DLPNO-CCSD(T)/CBS//B3LYP-D4 plus ωB97M-V/SMD solvation with no outer waters and a literature proton hydration energy gives the dissociation of aqueous [CrO₂F(OH)] into H⁺ and [CrO₃F]⁻ (remark: the same calculation in ωB97M-V/SMD missed its lab check; the method's mean absolute error on like measurements is 4.4 log units; a large T1 diagnostic) an acid dissociation constant (pKa) at 25 °C of -8.5.
r²SCAN-D4/SMD//B3LYP-D4 with 12 explicit outer waters gives the aqueous equilibrium [Ta(OH)3(H2O)3]²⁺ ⇌ [Ta(OH)4(H2O)2]⁺ + H⁺ (remark: the same calculation in ωB97M-V/SMD missed its lab check; the method's mean absolute error on like measurements is 2.6 log units) an acid dissociation constant (pKa) at 25 °C of -1.3.
PBE0-D3(BJ)/SMD//B3LYP-D4 with 12 explicit outer waters gives AgCl(H₂O)₃(aq) = AgCl(OH)⁻ + 2 H₂O + H⁺ (remark: the same calculation in ωB97M-V/SMD missed its lab check; the method's mean absolute error on like measurements is 2.2 log units) an acid dissociation constant (pKa) at 25 °C of 8.6.
DLPNO-CCSD(T)/CBS//B3LYP-D4 plus ωB97M-V/SMD solvation with no outer waters and a literature proton hydration energy predicts that H⁺ release from aqueous [Al(C₆H₄O₂)(H₂O)₄]⁺ to form dissolved [Al(C₆H₄O₂)(OH)(H₂O)₃] (ligand, in any protonation state: catecholate) (remark: the same calculation in ωB97M-V/SMD missed its lab check; the method's mean absolute error on like measurements is 4.4 log units) has an acid dissociation constant (pKa) at 25 °C of 3.5.
r²SCAN-D4/SMD//B3LYP-D4 with no outer waters and a literature proton hydration energy predicts that H⁺ release from aqueous [Ga(C₃H₂O₄)(H₂O)₄]⁺ to form dissolved [Ga(C₃H₂O₄)(OH)(H₂O)₃] (ligand, in any protonation state: malonate) (remark: the same calculation in ωB97M-V/SMD missed its lab check; the method's mean absolute error on like measurements is 4.0 log units) has an acid dissociation constant (pKa) at 25 °C of 0.6.
r²SCAN-D4/SMD//B3LYP-D4 with no outer waters and a literature proton hydration energy gives the aqueous equilibrium C6H5O7³⁻ ⇌ C6H4O7⁴⁻ + H⁺ (ligand, in any protonation state: citrate) (remark: the same calculation in ωB97M-V/SMD missed its lab check; the method's mean absolute error on like measurements is 3.4 log units) an acid dissociation constant (pKa) at 25 °C of 30.0.
LC-ωPBE-D3(BJ)/SMD//B3LYP-D4 with no outer waters and a literature proton hydration energy predicts that the acid dissociation [Ca(H₂O)₉]²⁺ ⇌ [Ca(OH)(H₂O)₆]⁺ + 2 H₂O + H⁺ in water (remark: the same calculation in ωB97M-V/SMD missed its lab check; the method's mean absolute error on like measurements is 4.1 log units) has an acid dissociation constant (pKa) at 25 °C of 10.7.
ωB97M-V/C-PCM//B3LYP-D4 with no outer waters and a literature proton hydration energy predicts that the dissociation of aqueous [Co(C₂H₆O₇P₂)(H₂O)₄] into H⁺ and [Co(C₂H₅O₇P₂)(H₂O)₄]⁻ (ligand, in any protonation state: 1-hydroxyethane-1,1-diphosphonate) (remark: the same calculation in ωB97M-V/SMD missed its lab check) has an acid dissociation constant (pKa) at 25 °C of 5.8.